compound  symmetry  case  theory  remark  result
NbSeBr3  P2/c  neutral Nb vacancy, 40-atom cell  r²SCAN+D3(BJ)  -  net spin moment of the cell 1 μB; largest spin moment on one atom 0.359 μB
trigonal nickel gold selenide Ni2AuSe3  P-3m1, trigonal  substitutional Pd impurity at the Ni site (6-fold site), 1 in 12  r²SCAN  -  substitution energy -0.09 eV
tetragonal Sr-Ga-Al compound SrGa2Al6  P4/mmm, tetragonal  substitutional Si impurity at the Al site (site 2 of 3), 1 in 24  r²SCAN+rVV10  doubtful  substitution energy 0.68 eV
monoclinic Sc-Cr-W compound ScCr2W3  Cm, monoclinic  -  HSE  -  calculated band gap 0.00 eV
Sr4YSe5  I4/m  -  r²SCAN  -  lattice constant a 9.714 Å; lattice constant c 6.147 Å
MnAlB  C2/m  (010) surface, 7.3 Å film  GGA-PBEsol  -  net magnetic moment 0.30 μB/atom
tetragonal V-Co-Pt compound VCoPt14  P4/mmm, tetragonal  neutral Co-on-Pt antisite (site 3 of 5), 32-atom cell  r²SCAN  -  spin polarisation near the Fermi level 2.48 %; largest spin moment on one atom 2.322 μB
(110) tetragonal Ag-Cu compound Ag7Cu3 surface  P4/mmm, tetragonal  8.1 Å film  r²SCAN+SOC  -  calculated band gap 0.00 eV